compound, space group, case, method, remark, formation energy [eV]
GeSi7, "Pm, #6", "neutral hydrogen in an interstitial position, 32-atom cell, Ge-rich growth conditions", r²SCAN, doubtful: it includes the strain energy of another functional's geometry, 1.67
GeAlAsSe, "P4/mmm, #123", "neutral antisite arsenic on the germanium sublattice, 32-atom cell, μi = μi(pure element)", DFT-LDA, doubtful: it includes the strain energy of another functional's geometry, 0.46
ThTiB4, Cmmm, "neutral Th vacancy, 24-atom cell, from the pure elements", PET-MAD-S 1.6 (machine-learned potential), -, 5.40
In2Al2P3Bi, "Pm, #6", "neutral antisite aluminum on the indium sublattice (next to 1 Bi and 3 P), 32-atom cell, μi = μi(pure element)", DFT-LDA, doubtful: it includes the strain energy of another functional's geometry, -0.47